DFT results

compound; symmetry; case; method; result
Sc3RuC4; Immm; -; PBEsol; "density ρ 5.25 g/cm^3; decomposition energy ΔEd (compound minus competing phases) -125 meV atom⁻¹; D(EF) 0.36 per eV per atom"
Cs12Ag5BiCuTa5Te24; F222; -; r2SCAN; cell volume per atom 42.2 A^3/atom
orthorhombic dysprosium orthoaluminate; -; ion: H, by: interstitial, directions: 3; a learned potential (on structures that it relaxed and DFT didn't); energy barrier for interstitial hydrogen migration in three dimensions from a machine-learned interatomic potential 0.65 eV
Hf6Zr10Al4C13S7; P3m1; -; r2SCAN; net magnetization 0.00 μB per atom